hybrid DFT (HSE06) gives Gd2O5 (C2/m) a calculated minimum direct band gap of 2.42 eV.
DFT (r2SCAN) gives ZnP3Br2 (I-42d) a heat of formation of -0.45 eV/atom.
DFT (r2SCAN) predicts that the (0001) facet of RbSc3Th2Se6 (P-3m1, #164) has a γ_surf of 0.45 J m⁻².
the study of adsorption in HSE06 (starting from r2SCAN+rVV10's structures) predicts that the (110) facet of chalcopyrite CuInS2 (I-42d, #122) (slab: large) has a HSE06 adsorption energy of CO of -0.44 eV.